DFT results

[HISS] interstitial N near the interface of amorphous HfO2 on amorphous InGaZn4O7, 0.6 Å into the amorphous HfO2 from interface 2, bonded to 3 O at charge +5, bonded to 1 Hf + 1 In + 1 O + 1 Zn at charge -1 (remark: one site in one model; a metastable level in HSE06; includes a wider rearrangement of the stack; its depth differs with its charge; the same calculation in HSE06 missed its lab check): thermodynamic transition level ε(+2/+1) relative to the valence band maximum of amorphous InGaZn4O7 = 3.03 eV